At the PBEsol level, monoclinic silver antimony sulfide in P2/c, no. 13 shows a bulk modulus of 51 GPa.

At the PBEsol level, tetragonal SrSnS2F in P4/nmm, no. 129 shows a bulk modulus of 58 GPa.

At the PET-OMat-S (machine-learned potential) level, Sr8Ca in I4/mmm shows a bulk modulus of 12 GPa.

According to PET-OMat-S (machine-learned potential), hexagonal Zr3PtPd2Al3 in P-62m, no. 189 (remark: doubtful: it relaxed to a cell whose proportions differ from the given one's by over 8%) has a bulk modulus of 138 GPa.

According to HSE06, monoclinic Cs4CuAgAs2 in C2/m, no. 12 has a bulk modulus of 17 GPa.

According to r2SCAN, rock-salt HgTe in Fm-3m has a bulk modulus of 54 GPa. Experiment gives HgTe (zincblende, F-43m) a bulk modulus of 44 GPa.

According to PBEsol, orthorhombic CdZn2Te3 in Cmc21, no. 36 has a bulk modulus of 47 GPa.

According to PET-OMAD-S (machine-learned potential), rhombohedral ZrNb3Ru in R3m, no. 160 has a bulk modulus of 167 GPa.

According to PBEsol, cubic Ba4SO3 in P-43m, no. 215 has a bulk modulus of 47 GPa.

According to PET-OMat-S (machine-learned potential), monoclinic K2SnSeTe in P21/m, no. 11 has a bulk modulus of 12 GPa.

According to EAM (force field), tetragonal Ti2CoCu in P4mm, no. 99 has a bulk modulus of 119 GPa.

At the PET-OMAD-S (machine-learned potential) level, orthorhombic ZrPt4Pd in Cmcm, no. 63 shows a bulk modulus of 222 GPa.

At the PET-OMat-S+D3(BJ) (machine-learned potential) level, cubic Hf4IrRh3As4 in P-43m, no. 215 shows a bulk modulus of 166 GPa.

According to SevenNet-0 (machine-learned potential), orthorhombic Ba2CuSi3 in Fmmm, no. 69 has a bulk modulus of 48 GPa.

According to HSE06, triclinic HgCd2SSe2 in P1, no. 1 has a bulk modulus of 53 GPa.

According to PET-OMAD-S (machine-learned potential), tetragonal CsKRb2Ca4As4 in I4mm, no. 107 has a bulk modulus of 22 GPa.

According to MACE-MPA-0 (machine-learned potential), TiNi3Zn2 in P4/mmm has a bulk modulus of 142 GPa.

According to SevenNet-0 (machine-learned potential), La3Fe2Sb3O14 in R-3m has a bulk modulus of 143 GPa.

At the r2SCAN level, LiIn2BiSe2 in I-4m2 shows a bulk modulus of 34 GPa.

At the PBEsol level, CaRhBi2 in P4/nmm shows a bulk modulus of 54 GPa.

According to PET-OMat-S (machine-learned potential), Ti6CrMnIr4 in Amm2 has a bulk modulus of 206 GPa.

According to PBEsol, Mn2ZrGe2 in I4/mmm has a bulk modulus of 160 GPa.

At the MACE-MPA-0 (machine-learned potential) level, tetragonal HfZr4Zn in P4/mmm, no. 123 shows a bulk modulus of 94 GPa.

According to HSEsol, tetragonal Ca2Cu3AlGe4 in P-4m2, no. 115 has a bulk modulus of 85 GPa.